Computed values

Formula & System & Method & Remark & DW energy [mJ/m²] \\
\hline
180° wall between polar domains on the (11-20) plane of wurtzite AgI & inversion domain wall, armchair type & r²SCAN+rVV10 & not checked against measurements; the functionals may have ended in unlike forms of the wall; a lower form on the path isn't counted & -4.2 \\
(010) 180° domain wall in orthorhombic Pca21 Hf₀.₂₅₀Zr₀.₇₅₀O₂ & tetragonal component switched, polar layers matched across the boundary, locally orthorhombic Pbca, one sample of random alloy disorder on 168 sites & HSE06 on r²SCAN+rVV10 geometries & not checked against measurements & -8 \\